With r2SCAN, we obtain for a Si dopant on a Ga site (SiGa) in Hf4GaC2Se in P-6m2 (site fraction 1/4) a cell parameter a of 3.356 Å, a c-axis length of 13.08 Å, a ⟨dNN⟩ (dopant site, 6-fold coordination) of 2.895 Å and a change in cell volume per atom of -0.637 %.
With r2SCAN+D3(BJ), we obtain for Sn substituting for Bi in BiTeO3I in P21/c (1 in 4) a cell parameter a of 9.123 Å, a unit cell dimension b of 7.154 Å, a c-axis length of 7.979 Å, a ⟨dNN⟩ (dopant site, 5-fold coordination) of 2.316 Å and a change in cell volume per atom of 0.115 %.
With r2SCAN, we obtain for an In dopant on a Ca site (InCa) in CaCrF5 in C2/c (site fraction 1/4) a cell parameter a of 8.933 Å, a unit cell dimension b of 6.407 Å, a c-axis length of 7.605 Å, a ⟨dNN⟩ (dopant site, 7-fold coordination) of 2.171 Å and a change in cell volume per atom of -0.251 %.
Calculations on PdAuAgCu in P4mm with r2SCAN yield a cell parameter a of 2.911 Å and a c-axis length of 7.224 Å.
With r2SCAN, we obtain for a Sb dopant on a Si site (SbSi) in beta-trisilicon tetranitride in P63/m (site fraction 1/12) a cell parameter a of 7.693 Å, a c-axis length of 2.964 Å, a ⟨dNN⟩ (dopant site, 4-fold coordination) of 2.027 Å and a change in cell volume per atom of 4.181 %.
Calculations on Co7Pd4Ni3 in P3m1 with PBEsol yield a cell parameter a of 2.573 Å and a c-axis length of 28.79 Å.
With r2SCAN, we obtain for MgCd3HgTe5 in Cm a cell parameter a of 24.02 Å, a unit cell dimension b of 4.637 Å, a c-axis length of 6.531 Å, a theoretical density of 5.694 g/cm3, an avg. NN distance rNN of 2.822 Å and an angle between the a and c axes of the conventional cell of 105.8 degrees.
Calculations on Sr2SbBr in R-3m with r2SCAN yield a cell parameter a of 4.804 Å and a c-axis length of 22.26 Å.
Calculations on an Au dopant on an Ir site (AuIr) in TaMnIr2 in P4/mmm (site fraction 1/16) with r2SCAN yield a cell parameter a of 4.037 Å, a c-axis length of 3.673 Å, a ⟨dNN⟩ (dopant site, 12-fold coordination) of 2.801 Å and a change in cell volume per atom of 0.365 %.
With r2SCAN, we obtain for NiAs-type MgTe in P63/mmc a cell parameter a of 4.207 Å and a c-axis length of 6.850 Å.
Calculations on K3ScTa2O9 in P-3m1 with r2SCAN yield a cell parameter a of 5.732 Å and a c-axis length of 7.034 Å.
Calculations on Zr2TiSn2Se10 in C2/m with HSE06+D3 yield a cell parameter a of 23.47 Å, a unit cell dimension b of 3.746 Å, a c-axis length of 8.976 Å, a theoretical density of 5.425 g/cm3, an avg. NN distance rNN of 2.630 Å and an angle between the a and c axes of the conventional cell of 102.7 degrees.
Calculations on a P dopant on an O site (PO) in dilithium oxide in Fm-3m (site fraction 1/16) with r2SCAN yield a cell parameter a of 4.670 Å and a ⟨dNN⟩ (dopant site, 8-fold coordination) of 2.275 Å.
With r2SCAN, we obtain for CaMgGa2 in Fm-3m a cell parameter a of 6.966 Å, a theoretical density of 4.004 g/cm3, an avg. NN distance rNN of 3.017 Å and a shortest interatomic distance of 3.017 Å.
Calculations on a Mn dopant on a Rh site (MnRh) (site 1 of 2) in La8Rh5Co in I-4 (site fraction 1/10) with r2SCAN yield a cell parameter a of 8.974 Å, a c-axis length of 9.009 Å, a ⟨dNN⟩ (dopant site, 4-fold coordination) of 3.003 Å and a change in cell volume per atom of 1.226 %.
With r2SCAN, we obtain for a Ba dopant on a Rb site (BaRb) in Cs3RbCu2As2 in Pm (site fraction 1/4) a cell parameter a of 6.279 Å, a unit cell dimension b of 6.364 Å, a c-axis length of 7.298 Å, a ⟨dNN⟩ (dopant site, 12-fold coordination) of 3.794 Å and a change in cell volume per atom of -0.865 %.